DFT (r2SCAN) gives an ordered alloy formed by replacing 1 out of every 8 Ti atoms with Mn in TiN (Fm-3m) (neutral Ti7MnN8 cell of symmetry Fm-3m, in tension along [100], other stresses relaxed) a volume change at 1% tensile strain of 0.6 %, a volume change at 2.5% tensile strain of 1.5 %, a volume change at 5% tensile strain of 3.1 %, a volume change at 7.5% tensile strain of 4.6 %, a volume change at 10% tensile strain of 6.3 % and a volume change at 12.5% tensile strain of 7.9 %.
DFT (r2SCAN) predicts that ZrN (Fm-3m) (equitriaxial tensile stress state) (remark: past the first instability in r2SCAN) has a relative volume change at 20% mean linear strain of 72.8 %.
DFT (r2SCAN) gives NbAl3 (I4/mmm) (tI8 D0₂₂, stretched along [111] under uniaxial stress) (remark: past the first instability in r2SCAN) a volume change at 30% tensile strain of 18.9 %.
DFT (r2SCAN) predicts that FeAl (Pm-3m) (in shear on (112) along [-1-11], other stresses relaxed) (remark: a lower, probably false magnetic state was set aside; run without spin, though a magnetic state lies lower at the highest stress; past the first instability in r2SCAN) has a ΔV/V_0 at shear strain γ = 10.5% of 0.4 %, a ΔV/V_0 at shear strain γ = 14% of 0.7 %, a ΔV/V_0 at shear strain γ = 17.5% of 1.1 %, a ΔV/V_0 at shear strain γ = 21% of 1.5 %, a ΔV/V_0 at shear strain γ = 24.5% of 1.9 % and a ΔV/V_0 at shear strain γ = 25.6% of 2.1 %.